crystal	symmetry	system	method	remark	result
Mo substitutional at the S site of freestanding single-layer 2H-MoS₂	-	-	dielectric-dependent range-separated hybrid r2SCAN	-	most stable charge with Fermi level in mid gap 0.00 e; highest stable charge 1 e; lowest stable charge -1 e
cation–anion co-doped tetragonal ZrO₂ (P42/nmc) with Sc on 3.12% of cation sites and Cl on 1.56% of anion sites	-	σ = 0, single SQS configuration, Zr₃₁ScO₆₃Cl	DFT-LDA	not checked against measurements	shortest edge of the pseudocubic cell 5.053 Å; middle edge of the pseudocubic cell 5.053 Å; longest edge of the pseudocubic cell 5.153 Å
c-In₂O₃	-	Na_In center, In site with C2 symmetry, neutral charge state, defect concentration 1 × 10²⁰ cm⁻³	PBEsol (partly with r2SCAN force constants) + T-matrix and Boltzmann transport	the same calculation in r2SCAN missed its lab check	mean phonon-defect scattering rate (0.5 THz) 0.13 ns⁻¹; mean phonon-defect scattering rate (1 THz) 2.2 ns⁻¹; mean phonon-defect scattering rate (1.5 THz) 13 ns⁻¹; mean phonon-defect scattering rate (2 THz) 45 ns⁻¹; mean phonon-defect scattering rate (3 THz) 71 ns⁻¹; mean phonon-defect scattering rate (4 THz) 89 ns⁻¹
elementary step SiBrCl₂* → SiCl₂* + Br* on the Si-terminated (210) surface of TiSi (cell with b < c < a)	-	-	RPBE//rev-vdW-DF2	-	activation barrier from the adsorbed reactant 0.07 eV
pristine W(110)	-	reaction MoO2Cl2 → MoO2Cl* + Cl* at a full inhibitor layer of aniline (bound by aniline → C6H6N* + ½ H2; 2.0 per nm²), supercell area of 1.48 nm²	rev-vdW-DF2//r2SCAN+rVV10	not checked against measurements	reaction energy (from the separated reactants to the adsorbed products) -4.48 eV
gaseous CF3CH2OCF2CHF2	-	name: 1,1,2,2-tetrafluoroethyl 2,2,2-trifluoroethyl ether	binary-encounter-Bethe (BEB) theory on Hartree-Fock orbitals with an ωB97M-V threshold	not checked against measurements	total electron-impact ionization cross section at 15 eV 0.135 Å²; total electron-impact ionization cross section at 20 eV 1.04 Å²; total electron-impact ionization cross section at 30 eV 4.96 Å²; total electron-impact ionization cross section at 50 eV 10.1 Å²; total electron-impact ionization cross section at 70 eV 12.5 Å²; total electron-impact ionization cross section at 100 eV 13.7 Å²
low-density amorphous structure of InGaZnO₄ at 5.53 grams per cubic centimetre	-	Ga atom (bonded to 4 O; to 5 O without the defect; 2.09 Å from the defect) at an O vacancy (charge +2; the missing O was bonded to 3 In and 1 Ga; nearest metals Ga at 2.1 Å, In at 2.4 Å, In at 2.4 Å, In at 2.6 Å and In at 3.1 Å)	DFT (r2SCAN)	such values missed their lab check; a learned potential made the glass	quadrupole coupling C_Q of ⁷¹Ga 14.2 MHz; field-gradient asymmetry η 0.50
the gas-phase dissociative electron attachment e⁻ + GeMeCl → GeMe⁻ + Cl	-	-	ωB97M-V//ωB97X-D3(BJ)	not checked against measurements	thermochemical threshold energy at 0 K 3.46 eV
Cu	Fm3̄m	ruthenium impurity atom on the (111) facet, close-packed B step (triangular riser) of the non-reconstructed (332) vicinal face, 11.7 Å terrace width, Ru line density 1 per 7.6 Å of step, reference state: Ru dopant in a topmost-layer Cu site midway across the terrace	DFT (PBEsol)	not checked against measurements	site energy (in place of a step-edge Cu atom) 0.52 eV; site energy (in place of a top-layer Cu atom at the step's foot) -0.31 eV; site energy (attached to the step as an adatom, with the extra Cu atom at the bulk's energy) 1.30 eV; site energy (as an adatom on the terrace, with the extra Cu atom at the bulk's energy) 2.47 eV
MgAl2O4 spinel	Fd-3m	F on O's site, with the pure elements as reservoirs	rev-vdW-DF2 with HSE06 band edges	not checked against measurements	formation energy with Fermi level in mid gap -0.02 eV; most stable charge with Fermi level in mid gap 1 e
OsAl	Pm-3m	0.2 at.% excess Os	RPBE + transition-state theory with r2SCAN vibrations	the same calculation in r2SCAN missed its lab check on diffusion in compounds; a lower path may exist; uses lower magnetic states in which it wasn't relaxed	Arrhenius activation energy at 300 °C of the net-transport (not tracer) diffusivity of whole formula units 4.56 eV; log10 of the net-transport (not tracer) diffusivity of whole formula units in cm²/s at 100 °C -61.2; log10 of the net-transport (not tracer) diffusivity of whole formula units in cm²/s at 300 °C -39.8; log10 of the net-transport (not tracer) diffusivity of whole formula units in cm²/s at 400 °C -33.9
CH₂C* -> CHC* + H* on γ-TiAl(110) with Al termination	-	-	optB88-vdW//rev-vdW-DF2	the same calculation in rev-vdW-DF2 missed its lab check	activation barrier from the adsorbed reactant 0.64 eV